| compound | symmetry | case | method | result |
|---|---|---|---|---|
| L21 Co₂FeAl | - | Pt_Co defect, 1 in every 16 substituted | SevenNet-0 (machine-learned potential) | ΔE_sub -0.50 eV |
| Pt₂NiAl₃ | No. 160 | Ga_Al defect (site 1 of 3), 1 in every 12 substituted | PBEsol+DMFT | maximum dynamically screened moment of a d shell in the paramagnetic state 0.137 μ_B; largest instantaneous d-shell magnetic moment 1.033 μ_B |